rhombohedral MgBe<sub>12</sub>C<sub>5</sub>N<sub>2</sub> (#166) by diffusion Monte Carlo on cohesion (with LDA's fixed nodes, against r2SCAN) → cohesive energy correction ΔE<sub>coh</sub> from diffusion quantum Monte Carlo -0.26 eV/atom
sinhalite (MgAlBO<sub>4</sub>) by diffusion Monte Carlo on cohesion (with LDA's fixed nodes, against r2SCAN) → cohesive energy correction ΔE<sub>coh</sub> from diffusion quantum Monte Carlo -0.03 eV/atom
MgBe8C3N2 (P-3m1) by diffusion Monte Carlo on cohesion (with LDA's fixed nodes, against r2SCAN+rVV10) → cohesive energy correction ΔE<sub>coh</sub> from diffusion quantum Monte Carlo -0.34 eV/atom
orthorhombic discandium trisulfide (Sc<sub>2</sub>S<sub>3</sub>) (#70) by diffusion Monte Carlo on cohesion (with LDA's fixed nodes, against r2SCAN) → cohesive energy correction ΔE<sub>coh</sub> from diffusion quantum Monte Carlo -0.20 eV/atom
(ClO2F)2·HF (P1) by diffusion Monte Carlo on cohesion (with LDA's fixed nodes, against r2SCAN+rVV10) → cohesive energy correction ΔE<sub>coh</sub> from diffusion quantum Monte Carlo -0.23 eV/atom
C6Te2F12 (P21/c) by diffusion Monte Carlo on cohesion (with LDA's fixed nodes, against r2SCAN+rVV10) → cohesive energy correction ΔE<sub>coh</sub> from diffusion quantum Monte Carlo -0.13 eV/atom
orthorhombic dicalcium silicide (#62) by diffusion Monte Carlo on cohesion (with LDA's fixed nodes, against r2SCAN) → cohesive energy correction ΔE<sub>coh</sub> from diffusion quantum Monte Carlo -0.23 eV/atom
rhombohedral Be<sub>2</sub>AlF<sub>7</sub> (#148) by diffusion Monte Carlo on cohesion (with LDA's fixed nodes, against r2SCAN) → cohesive energy correction ΔE<sub>coh</sub> from diffusion quantum Monte Carlo -0.04 eV/atom
Mg4(CN2)N2 (Pnma) by diffusion Monte Carlo on cohesion (with LDA's fixed nodes, against r2SCAN) → cohesive energy correction ΔE<sub>coh</sub> from diffusion quantum Monte Carlo -0.10 eV/atom
BaMgO2 (P3121) by diffusion Monte Carlo on cohesion (with LDA's fixed nodes, against r2SCAN+rVV10) → cohesive energy correction ΔE<sub>coh</sub> from diffusion quantum Monte Carlo -0.29 eV/atom
ScPS4 (C2/m) by diffusion Monte Carlo on cohesion (with LDA's fixed nodes, against r2SCAN+rVV10) → cohesive energy correction ΔE<sub>coh</sub> from diffusion quantum Monte Carlo -0.21 eV/atom
Li5PS4Cl2 (Amm2) by diffusion Monte Carlo on cohesion (with LDA's fixed nodes, against r2SCAN) → cohesive energy correction ΔE<sub>coh</sub> from diffusion quantum Monte Carlo 0.05 eV/atom